DFT results

According to optB86b-vdW on r2SCAN geometries, solute Ru atoms in TaSi₂ (tantalum disilicide) (space group P6₂22, No. 180) (rich limits set by the pure elements or spontaneous vacancies, ignoring other compounds) (remark: the same calculation in r2SCAN missed its lab check; this route is in doubt) has a Ta-rich equilibrium activation enthalpy of diffusion via V_Ta, with its most stable site as the zero of energy of 8.44 eV and an equilibrium E_a for Ta-vacancy-assisted diffusion from the ground-state site, Si-rich of 7.08 eV.
At the r2SCAN ΔSCF level, a Zn atom (neighbours O at 1.88, 1.89 and 1.93 Å; nearest metal Ga at 2.77 Å; 2.05 Å from the defect) at an O vacancy (charge +2; the missing O was bonded to 1 In and 3 Zn; nearest metals Zn at 1.9 Å, Zn at 2.1 Å, In at 2.2 Å, Zn at 2.5 Å and Zn at 3.6 Å) in a-InGaZnO (In:Ga:Zn = 1:1:4) (remark: not checked against measurements; a learned potential made the glass; without the cell's charged background, about 0.2 eV higher per unit of positive charge) shows a Zn 2p chemical shift in binding energy, referenced to the average of all Zn sites in the defect-free film of 1.03 eV.
At the ωB97M-V/SMD//B3LYP-D4 level, the aqueous cleavage of the Si-O bond of Si(C2H5)(OH)2-OSiH3 (a cluster model of a low-k film or a silane's monolayer) by HF (3 further explicit waters, etchant at 1 mol/L, associative path) (remark: this method missed its lab check) shows a Gibbs energy change ΔG for forming the prereaction complex from the separated reactants at 25 °C of 22.1 kJ/mol, a free-energy difference at 25 °C (first intermediate, an adduct, minus separated reactants) of 70.1 kJ/mol, a Gibbs energy ΔG of the 2nd intermediate (addition complex) relative to the infinitely separated reactants at 25 °C of 46.5 kJ/mol and a G_rel of the product complex (25 °C, reference: infinitely separated reactants) of 12.5 kJ/mol.
According to ωB97M-V//ωB97X-D3(BJ), the gas-phase dissociation SbH2Me⁺ → SbHMe + H⁺ (remark: not checked against measurements) has a dissociation energy D_0 of 7.56 eV.
At the harmonic transition-state theory on r2SCAN+rVV10//rev-vdW-DF2 level, the reaction Ti(CH3CH(CH3)O)3* → Ti(CH3CH(CH3)O)2* + CH3CH(CH3)O* on Si-terminated C49-TiSi2(021) (axes a < c < b) (remark: the same calculation in rev-vdW-DF2 missed its lab check on barriers; the surface itself rearranges) shows a log10 of the backward rate constant in site⁻¹ s⁻¹ at 300 °C and unit coverages of 4.1.
At the DFT-HSE06 level, interstitial Cu in ZnTe (space group F-43m) (remark: a lower state may be missing; the guest may have taken a host atom's site; spin-orbit coupling matters here, and is left out; less sure for a partly filled d or f shell; this method missed its lab check) shows a charge-state transition level (+/−) referenced to the VBM of 1.92 eV and a charge-state transition level (+/−) under the CBM of 0.41 eV.
According to one-shot HSE06 on r2SCAN+rVV10 orbitals and geometries, a slab model of the monoclinic ZrO₂ (010) surface (P21/c, free-standing, 6 cation layers) (in-plane lattice relaxed, with areas as cut, bare) (remark: not checked against measurements) has a surface energy per unit area (mean of both faces) of 1.24 J/m² and a relative energy with the bulk monoclinic (P21/c) phase set to zero of 345.9 meV per cation.
At the ωB97M-V//ωB97X-D3(BJ) level, the gas-phase dissociation Zn(OH)(iPr-amd)⁻ → Zn(OH)⁻ + iPr-amd (iPr-amd: N,N'-diisopropylacetamidinato) (remark: not checked against measurements; the ion is at best metastable; a dipole-bound anion wouldn't show in this basis) shows a dissociation energy D_0 of 1.94 eV.
According to HSE06 (relaxed in HSE06), an O vacancy holding two H in amorphous InGaZnO₄ (cooled at 270 K/ps) (Fermi level at the conduction band minimum, against ½O2 and ½H2) (remark: a learned potential made the glass; not checked against measurements) has a standard deviation of the defect formation energy across sites (q = +2) of 0.53 eV and a standard deviation of the defect formation energy across sites (q = 0) of 0.71 eV.
According to DFT (LDA), the polar AbA BcB configuration of parallel bilayer MoS₂ (sites lettered from the bottom, anions in capitals, in an applied vertical field D/ε0, positive upward, atoms held fixed) (remark: not checked against measurements) has a slope of the potential step versus applied field (out-of-plane electronic polarizability per unit area divided by ε_0) of 10.36 Å.
According to optB88-vdW//rev-vdW-DF2, NiAl(110), Al/Ni-terminated: CCCC* → 2 C2* (remark: the same calculation in rev-vdW-DF2 missed its lab check) has a barrier height from the adsorbed reactant to the transition state of 0.62 eV.
According to HSE06-D3(BJ)//r2SCAN+rVV10 with a ωB97M-V cluster correction, the reaction Si-H* + MgCp2 → Si-Mg(C5H5)* + CpH (ligand exchange on a hydrogen-ended surface) on Si(111) slab whose topmost Si atoms each carry one H (1.15 nm² cell) (remark: not checked against measurements) has a ΔE‡ relative to the adsorbed reactants of 1.85 eV, a saddle-point energy relative to the reactant asymptote of 1.40 eV, a reverse activation barrier E_a,r with respect to the adsorbed products of 1.28 eV and an overall energy barrier including desorption (largest rise from any state to a subsequent one) of 1.85 eV.
According to HSE06+rVV10 on r2SCAN+rVV10 geometries, lone copper adatom on suspended monolayer 1H-MoSe₂ with one Mo and three of its coordinating Se atoms missing, cut from the upper surface (remark: not checked against measurements; leaving the opening costs more) has a through-layer migration barrier for an atom landing on the upper face, relative to its landing site of 0.01 eV and a penetration barrier from below, relative to the landing site of 0.00 eV.
According to LDA on r2SCAN geometries, the antiphase boundary with (110) as its boundary plane in ZnS (zinc(II) sulfide) (space group F4̄3m, No. 216) (after sliding sideways from the ideal structure, under 2% compressive biaxial strain in the plane) (remark: not checked against measurements) has a fault energy per unit area of 2500 mJ/m².
At the rev-vdW-DF2 level, CHCHCHCHC adsorbed on Al-terminated θ-CuAl2(001) shows a net QTAIM charge on the adsorbate of -3.86 e, a ΔWF on adsorption, 1.46 nm² per adsorbate of 0.05 eV and a highest harmonic vibrational frequency of the adsorbate of 3030 cm⁻¹.
At the RPBE level, Pt₇Li (space group Fm3̄m, No. 225) (remark: not checked against measurements) shows a product of bulk resistivity and electron mean free path, ρ₀λ, for constant mean free path of 5.47 ×10⁻¹⁶ Ω m².
According to ωB97M-V/SMD//B3LYP-D4, the aqueous cleavage of the Si-N bond of Si(NH2)2F-NHSiH3 (a cluster model of silicon nitride) by H3PO4 (1 further explicit water, etchant at 1 mol/L, associative path) (remark: this method missed its lab check) has a ΔG(INT3, adduct) vs. separated reactants at 25 °C of -64.0 kJ/mol, a ΔG(separated reactants → adduct Int4) at 25 °C of -74.8 kJ/mol, a relative free energy ΔG of the adduct IM5 at 25 °C (separated reactants taken as zero) of -95.6 kJ/mol, a ΔG‡ of the Si-N bond-breaking transition state TS6 with respect to the separated reactants at 25 °C of -70.3 kJ/mol and a G_rel of the product complex (25 °C, reference: infinitely separated reactants) of -94.1 kJ/mol.
According to LAK on r2SCAN geometries, an O atom (bonded to 2 In, 1 Ga and 1 Zn; 2.81 Å from the defect) at an O vacancy (charge 0; the missing O was bonded to 3 Ga; nearest metals Ga at 1.5 Å, Ga at 1.7 Å, Ga at 2.6 Å, Ga at 3.4 Å and Zn at 3.4 Å) in a-InGaZnO (In:Ga:Zn = 1:2:1) (remark: such values missed their lab check; a learned potential made the glass; the sign means little, as η is near 1) has a ¹⁷O quadrupolar coupling constant C_Q of -3.13 MHz.
According to rev-vdW-DF2, the reaction H2* + Cl* → HCl* + H* on Rh(111) precovered with 7.0 Cl per nm² (1.01 nm² cell) (remark: not checked against measurements) has a reaction energy E_rxn, non-interacting separate adsorbates of -0.15 eV.
According to transition-state theory on optB88-vdW//r2SCAN+rVV10, HfCl4 adsorbed on a full inhibitor layer of methanesulfonic acid (bound by MeSO3H → CH3SO3* + ½ H2; 6.1 per nm²) on pristine W(110) (1.48 nm² cell, gas at 10 Pa) (remark: not checked against measurements; with estimated vibrations) has a base-10 logarithm of the equilibrium fractional coverage of the intact adsorbate at 250 °C, without reactions of -3.9.
At the transition-state theory on r2SCAN+rVV10 level, Mo(C6H6)2 adsorbed on a full inhibitor layer of (dimethylamino)trimethylsilane (bound by SiMe3(NMe2) + H* → SiC3H9* + C2H7N; 2.8 per nm²) on OH-terminated amorphous SiO₂ (4.1 OH nm⁻²) (1.45 nm² cell) (remark: not checked against measurements; a structure isn't fully relaxed; one patch of a glass that a learned potential made; the slab has a lower form; with estimated vibrations) shows an Arrhenius activation energy of molecular desorption at 250 °C of 0.49 eV, a log10 of the pre-exponential factor for molecular desorption in s⁻¹ at 250 °C of 16.4, a lg(k_des/s⁻¹), molecular desorption, T = 150 °C of 10.6, a lg(k_des/s⁻¹), molecular desorption, T = 250 °C of 11.7 and a lg(k_des/s⁻¹), molecular desorption, T = 350 °C of 12.5.
At the r2SCAN+rVV10 level, the reaction MoO2Cl2 → MoO2Cl* + Cl* at a full inhibitor layer of 3-hexyne (bound by hexyne → C6H9* + ½ H2; 3.3 per nm²), less one molecule per cell, on pristine Mo(110) (1.54 nm² cell) (remark: not checked against measurements; an unconfirmed saddle) shows a ΔE‡ relative to the separated reactants of -4.26 eV and an energy barrier with respect to the adsorbed state of 0.44 eV.
At the DFT-r2SCAN level, vacancy-mediated Al diffusion on the Ta sublattice in α-tantalum metal (path: the lowest for long-range travel) (remark: a rival form or path lies close; the same calculation in PBEsol missed its lab check) shows a ΔV_m (> 0 if the migration barrier rises under compression) of 0.3 Å^3, a biaxial strain sensitivity of the activation energy for migration, (110) plane, tension positive, signed minimum over orientations of -40 meV/%, a dE_m/dε for in-plane biaxial strain, (110) plane (ε > 0 in tension, max. over orientations) of 32 meV/%, a lowest (signed) strain coefficient of the migration energy among orientations, under uniaxial tension along [100] of -1 meV/% and a max. dE_m/dε over orientations (uniaxial stress ∥ [100], tensile ε > 0) of -1 meV/%.
According to DD-RSH-CAM, the Au interstitial in cubic yttrium(III) oxide (space group Ia3̄, No. 206) (remark: a lower state may be missing; spin-orbit coupling matters here, and is left out; the carriers may be the host's own; less sure for a partly filled d or f shell; an unsure finite-size correction; a charge may not be stable; the host's gap may be too wide; this method missed its lab check) has a charge-state transition level (5+/4+) referenced to the VBM of 0.87 eV and a charge-state transition level (5+/4+) under the CBM of 6.21 eV.